Q: What does r2SCAN give for cubic PtAl2 in #225 (fluorite-type structure, under a constant hydrostatic pressure of 4 GPa, in tension along [100], other stresses relaxed, stress and strain counted from the hydrostatic state) (remark: past the first instability in r2SCAN)?
A: The shortest Al-Al distance (among the unstrained crystal's neighbours, at the highest stress) is 2.54 Å, the longest Al-Al distance (among the unstrained crystal's neighbours, at the highest stress) is 4.53 Å, the shortest Pt-Al distance (among the unstrained crystal's neighbours, at the highest stress) is 2.89 Å and the longest Pt-Al distance (among the unstrained crystal's neighbours, at the highest stress) is 2.89 Å.